DFT results

| compound | case | method | remark | root-mean-square width of the entire electron spin resonance spectrum arising from indium, gallium and hydrogen hyperfine interactions [mT] | root-mean-square width of the entire electron spin resonance spectrum arising from indium, gallium and hydrogen hyperfine interactions (neglecting the nucleus that broadens it most) [mT] | participation ratio P of the spin distribution (~170-atom cell, whole cell = 1) |
|---|---|---|---|---|---|---|
| a-InGaZnO₄ cooled at a rate of 3 × 10¹² K/s | O vacancy (charge +1; the missing O was bonded to 1 In, 1 Ga and 2 Zn; nearest metals In at 1.7 Å, Ga at 2.0 Å, Zn at 2.3 Å, Zn at 2.6 Å and Ga at 3.5 Å) | HSE06 on r2SCAN geometries | not checked against measurements; a learned potential made the glass; this form is never the stable one in HSE06 | 670.0 | 6.8 | 0.023 |